Calculations on AgInAl3 (I4mm) with BEEF-vdW (remark: doubtful) yield a density of states within about 0.4 eV of the Fermi level of 0.310 states/eV per atom.